{"formula": "Cd4Zr3ScBi4", "sg": "I-42m, No. 121", "xc": "vdW-DF-cx", "remark": "doubtful: it includes the strain energy of another functional's geometry", "energy of mixing from CdScBi and CdZrBi in the P4/nmm structure [meV/atom]": 14.84}